Simulation summary

Formula  Space group  Case  Theory  Remark  Result
monoclinic HfO2  P21/c, no. 14  F–La complex (F(O)–La(Hf)), net charge -1, electron spin 1/2, host O site with 3 bonds to Hf averaging 2.08 Å, symmetry close to C1  HSE06  this charge is never the stable one  net spin magnetization summed over all F sites 0.01 electrons; net spin magnetization summed over all Hf sites 0.64 electrons; net spin magnetization summed over all La sites 0.00 electrons; net spin magnetization summed over all O sites 0.35 electrons
monoclinic ZrO2  P21/c  F on O's site next to Sr on Zr's site, charge 0, spin 1/2, on the O site with 3 Zr at a mean 2.09 Å, about C1 symmetry  HSE06  this charge is never the stable one  net spin magnetization summed over all F sites 0.00 electrons; net spin magnetization summed over all O sites 1.01 electrons; net spin magnetization summed over all Sr sites 0.02 electrons; net spin magnetization summed over all Zr sites -0.03 electrons